Task: estimate the r²SCAN result for the C1 In2 La6 O1(111) surface (Fm-3m) (outermost layer La3In, subsurface C).
Answer: work function 3.03 eV

Q: What does r²SCAN give for a random alloy of Mn0.5Sc0.5Se (Fm-3m)?
A: The volume is 20.2 Å³ per atom.